Simulation summary

YPd4Cu2Si (yttrium palladium copper silicide) (#166), under biaxial strain of +1.5% in the (0001) plane; HSE06; theoretical E_g: 0.00 eV
La2Ag2AlInGa4 (#25); LDA; DOS near E_F (about ±0.2 eV): 0.322 states/eV per atom
Si2C3 (#160), under 4 GPa; r2SCAN (remark: doubtful: the cell's symmetry or starting geometry may have kept it from a lower structure); DOS near E_F (about ±0.2 eV): 0.121 states/eV per atom
MnWC2 (P63/mmc); HSE06 (remark: doubtful: it includes the strain energy of another functional's geometry); ΔH_f: 0.51 eV per atom